transition-state theory on r2SCAN+rVV10 predicts that the reaction Co(CO)3(NO) → Co(CO)3* + NO* at a full inhibitor layer of butanethiol (bound by BuSH → C4H9S* + ½ H2; 5.6 per nm²) on clean TiN(100) surface (1.78 nm² cell, gas at 10 Pa) (remark: not checked against measurements; from a constrained structure, not a true saddle; its electronic state is in doubt; other bonds change too; the inhibitors move aside, over an unknown barrier; the reference layer relaxed to a lower form; the top is only an upper limit; the top may be a constrained point on the way into the layer; with estimated vibrations) has a log10 of the rate constant of the reaction from the adsorbed state in s⁻¹ (250 °C) of -10.7.
transition-state theory on optB88-vdW//r2SCAN+rVV10 gives the reaction O-H* + Ir(MeCp)(chd) → O-Ir(MeCp)(chd·H)* (Ir(MeCp)(chd) = (1,3-cyclohexadiene)(methylcyclopentadienyl)iridium) at a full inhibitor layer of (dimethylamino)trimethylsilane (bound by SiMe3(NMe2) + H* → SiC3H9* + C2H7N; 0.7 per nm²) on methylated amorphous SiO2 with 2.8 Si-CH3/nm² and 1.4 OH/nm² (model of SiOCH) (1.45 nm² cell, gas at 10 Pa) (remark: not checked against measurements; one patch of a glass that a learned potential made; the slab may have a lower form; with estimated vibrations) a log10 of the rate constant of the reaction from the adsorbed state in s⁻¹ (250 °C) of -5.4.
transition-state theory on optB88-vdW//r2SCAN+rVV10 gives the reaction [C8H18O3P]* + MoCl5 → Cl* + [C8H18O3P]MoCl4* at a full inhibitor layer of octylphosphonic acid (bound by OctPO3H2 → PC8H18O3* + ½ H2; 5.4 per nm²), less one molecule per cell, on W (110), bare (1.48 nm² cell, gas at 10 Pa) (remark: not checked against measurements; from a constrained structure, not a true saddle; the adsorbed precursor is ionized, so this holds only at about one per cell; the reference layer relaxed to a lower form; with estimated vibrations) a log10 of the rate constant of the reaction from the adsorbed state in s⁻¹ (400 °C) of 11.2 and a log10 of the forward rate per site in s⁻¹, ignoring the reverse reaction (400 °C) of 4.1.
transition-state theory on rev-vdW-DF2//r2SCAN+rVV10 gives the reaction Hf(NMe2)4 → C8H23HfN4* + H* (by C-H scission, with the H going to the surface's N; Hf(NMe2)4 = tetrakis(dimethylamido)hafnium) on clean c-TaN(100), distorted (1.54 nm² cell, gas at 10 Pa) (remark: this method missed its lab check on sticking probabilities; a structure isn't fully relaxed; includes a rearrangement of the surface; its electronic state is in doubt; the ideal slab's distortion is peculiar to this cell; with estimated vibrations) a log10 of the rate constant of the reaction from the adsorbed state in s⁻¹ (250 °C) of 0.6.
transition-state theory on optB88-vdW//r2SCAN+rVV10 gives the reaction HfCl4 → HfCl3* + Cl* at a full inhibitor layer of 3-hexyne (bound by hexyne + H* → C6H11*; 2.8 per nm²), less one molecule per cell, on wurtzite CoO(0001) with 5.7 bridging OH per nm² (a model of cobalt's native oxide) (1.40 nm² cell, gas at 10 Pa) (remark: not checked against measurements; this method nearly closes the oxide's gap; with estimated vibrations) a log10 of the rate constant of the reaction from the adsorbed state in s⁻¹ (250 °C) of 10.7.
transition-state theory on optB88-vdW//r2SCAN+rVV10 predicts that the reaction MoF6 → MoF5* + F* at a full inhibitor layer of acetic acid (bound by AcOH → C2H3O* + O* + ½ H2; 3.9 per nm²) on Mo (110), bare (1.54 nm² cell, gas at 10 Pa) (remark: not checked against measurements; from a constrained structure, not a true saddle; the adsorbed precursor is ionized, so this holds only at about one per cell; with estimated vibrations) has a log10 of the rate constant of the reaction from the adsorbed state in s⁻¹ (400 °C) of 10.6.
transition-state theory on HSE06-D3(BJ)//r2SCAN+rVV10 predicts that the reaction Ru(chd)(CO)2* + H2 → Ru(chd)(CO)(H2)* + CO on amorphous MoO3 with 4.1 OH per nm² (a model of molybdenum's native oxide), carrying the product of Ru(chd)(CO)3 → Ru(chd)(CO)2* + CO (1.46 nm² cell, gas at 10 Pa) (remark: not checked against measurements; an approximate top, which may be no true saddle; its electronic state is in doubt; one patch of a glass that a learned potential made; the precursor's own reaction is doubtful; with estimated vibrations) has a log10 of the rate constant of the reaction from the adsorbed state in s⁻¹ (250 °C) of -2.0.
transition-state theory on rev-vdW-DF2//r2SCAN+rVV10 predicts that the reaction O-H* + Hf(NMe2)4 → O-Hf(NMe2)3* + HNMe2 (Hf(NMe2)4 = tetrakis(dimethylamido)hafnium) at a full inhibitor layer of p-toluidine (bound by toluidine + OH* → C7H8N* + H2O; 4.2 per nm²), less one molecule per cell, on a-HfO2 with a surface OH coverage of 6.7 per nm² (1.19 nm² cell, gas at 10 Pa) (remark: not checked against measurements; from a constrained structure, not a true saddle; one patch of a glass that a learned potential made; with estimated vibrations) has a log10 of the rate constant of the reaction from the adsorbed state in s⁻¹ (250 °C) of -19.0.